First-principles data

Within r2SCAN+rVV10, Sc$_6$As$_2$SeS in Pm (remark: doubtful: it includes the strain energy of another functional's geometry) is found to have an energy of mixing from Sc3AsSe and Sc3AsS in the P21/m structure of 4.597 meV/atom.